First-principles data

first transition state in the aqueous cleavage of the Ge-O bond of Ge(OH)3-OSiH3 (a cluster model of SiGe's oxide) by HF2⁻, no further explicit waters, etchant at 1 mol/L, associative path; at this point: Ge-F forms
functional: ωB97M-V/SMD//B3LYP-D4
Wiberg bond order (WBO) of the germanium–oxygen bond to the leaving group: 0.69
IAO partial charge of the central Ge: 1.76 e
IAO atomic charge on the departing O atom: -0.99 e
Ge-F Wiberg bond order (forming bond): 0.15

clean Ru(0001) surface, band of the antisymmetric C-H stretch of CH3 bonded to two Ru (one mode per cell) at the reacting site after the step AlMe3 → AlMe2* + Me*, slab model with a cell area of 1.0 nm²
functional: rev-vdW-DF2
remark: not checked against measurements; the product may have lower forms
IIR per cell (E ⊥ surface): 0.1 km/mol

CH3O on the (211) surface of iridium precovered with 12.8 fluorine atoms per nm², periodic surface cell of 1.09 square nanometres
functional: RPBE//rev-vdW-DF2
remark: the same calculation in rev-vdW-DF2 missed its lab check on clean surfaces; the layer rearranges into a higher form than its reference, and a lower one may exist
formation energy (gas-phase references: CH4, H2O, H2): 2.05 eV
change in adsorption energy relative to the clean surface (positive = weaker binding): 1.07 eV

dried amorphous SiO2, with strained, exposed Si and 1.4 free OH per nm², C atom (bonded to 3 H and C; one of 4 alike) of intact adsorbed SiH3(NiPr2), coverage 0.69 per nm²
functional: PBEsol ΔSCF on r2SCAN+rVV10 geometries
remark: not checked against measurements; one small patch, and a learned potential made the glass; the surface is metastable, as it has a lower form; at best metastable, as a reacted form is lower
ΔEB(C 1s) relative to C coordinated by 3 H and one C in SiH3(NiPr2) gas: 0.15 eV